Calculated properties

We ran MACE-MPA-0 (machine-learned potential) on a neutral S vacancy in HfSiS (P4/nmm, #129) (under -1% of biaxial strain in the (001) plane, 24-atom cell, from the pure elements) and found that its formation energy E_f is 3.52 eV.
We ran PBE on a neutral Sb vacancy in Ga3SbAs2 (P3m1) (24-atom cell, from the pure elements) and found that its formation energy E_f is 2.17 eV.
When a neutral Si vacancy (next to 2 Si, 3 Ti and 4 Zr) in ZrTiSi2 (Pmc2_1, #26) (32-atom cell, from the pure elements) is calculated with PET-OMat-S (machine-learned potential), the formation energy E_f is 2.32 eV.
We ran vdW-DF2 on a neutral W vacancy in TiWCS (P-6m2, #187) (32-atom cell, from the pure elements) (remark: doubtful: it includes the strain energy of another functional's geometry) and found that its formation energy E_f is -1.95 eV.
We ran MACE-MPA-0 (machine-learned potential) on a neutral Ga vacancy (next to 3 P and 1 Sb) in Ga4P2AsSb (R3m) (32-atom cell, from the pure elements) and found that its formation energy E_f is 1.91 eV.
When a neutral Ru vacancy in RuRh (R-3m, #166) (32-atom cell, Rh-rich) is calculated with SevenNet-0 (machine-learned potential), the formation energy E_f is 1.63 eV.
When a neutral Cu vacancy in MgCu2 (Fd-3m) (24-atom cell, Cu-rich) is calculated with PET-MAD-S 1.6 (machine-learned potential), the formation energy E_f is 1.23 eV.
When a neutral He interstitial in Al2Se3 (Cc, #9) (30-atom cell, Se-rich) is calculated with PBEsol, the formation energy E_f is 0.58 eV.
When a neutral C interstitial in TaNb2N3 (P-6m2, #187) (24-atom cell, from the pure elements) is calculated with MACE-MPA-0 (machine-learned potential), the formation energy E_f is 4.46 eV.
We ran LDA on neutral interstitial S in 1T-TiS2 (under +1.5% of biaxial strain in the (0001) plane, 27-atom cell, Ti-rich) (remark: doubtful: it includes the strain energy of another functional's geometry) and found that its formation energy E_f is 3.73 eV.
We ran SevenNet-l3i5+D3(BJ) (machine-learned potential) on neutral interstitial Sn in TiSnSe4 (P3m1, #156) (24-atom cell, from the pure elements) and found that its formation energy E_f is 0.05 eV.
When a neutral Li interstitial in Sc4AlN5 (R-3m, #166) (40-atom cell, from the pure elements) is calculated with SevenNet-l3i5 (machine-learned potential), the formation energy E_f is 1.79 eV.
When a neutral H interstitial in Cu2O (Pn-3m) (24-atom cell, O-rich) is calculated with SevenNet-l3i5 (machine-learned potential), the formation energy E_f is 1.03 eV.
We ran PBE on a neutral Ta vacancy in TaWS2Se2 (P-6m2, #187) (24-atom cell, from the pure elements) (remark: doubtful: it includes the strain energy of another functional's geometry) and found that its formation energy E_f is 5.38 eV.
We ran MACE-MPA-0 (machine-learned potential) on a neutral O vacancy (site 3 of 4) in Mg2ZnO3 (P-3m1, #164) (48-atom cell, from the pure elements) and found that its formation energy E_f is 7.21 eV.
When a neutral Cd vacancy in H2CdO2 (P-3m1) (30-atom cell, from the pure elements) is calculated with PBE+D3 (remark: doubtful: it includes the strain energy of another functional's geometry), the formation energy E_f is 5.71 eV.
When a neutral H interstitial in Ti2CN (Pmmn, #59) (32-atom cell, from the pure elements) is calculated with r2SCAN+rVV10 (remark: doubtful: it includes the strain energy of another functional's geometry), the formation energy E_f is 1.52 eV.
We ran SevenNet-l3i5 (machine-learned potential) on neutral As on the In site in Al3InPAs3 (Amm2, #38) (32-atom cell, from the pure elements) and found that its formation energy E_f is 1.14 eV.
When neutral interstitial N in WMo7N8 (Pmm2, #25) (32-atom cell, from the pure elements) is calculated with PBEsol, the formation energy E_f is 3.11 eV.
We ran PBEsol on a neutral O vacancy in antifluorite K2O (48-atom cell, K-rich) and found that its formation energy E_f is 1.28 eV.
We ran SevenNet-0 (machine-learned potential) on neutral Si on the Pb site (site 1 of 2) in Pb6SiO8 (P6_3mc, #186) (30-atom cell, from the pure elements) and found that its formation energy E_f is -1.02 eV.
We ran r2SCAN on neutral Cd on the Mg site in MgCd3Zn2O6 (P3m1, #156) (48-atom cell, from the pure elements) and found that its formation energy E_f is 3.35 eV.
We ran LDA on a neutral Se vacancy (next to 4 Zn) in CdZnSSe (P3m1, #156) (36-atom cell, from the pure elements) (remark: doubtful: it includes the strain energy of another functional's geometry) and found that its formation energy E_f is 3.93 eV.
We ran rVV10 on a neutral Si vacancy (site 2 of 7) in HfSi7C8 (Pm, #6) (32-atom cell, from the pure elements) (remark: doubtful: it includes the strain energy of another functional's geometry) and found that its formation energy E_f is 4.75 eV.